Calculated properties

Tl2Al2SeS3 [C2/m] by PBEsol → mean distance from the Tl site to its 5 nearest neighbours 3.369 Å